Within vdW-DF3-opt2, orthorhombic CuBi (space group Pmma) is found to have a N(E) within ~0.2 eV of E_F of 0.332 states/eV per atom.
Within PBEsol, orthorhombic TaFeIrNi (space group Pmmm) is found to have a K_0 of 268 GPa.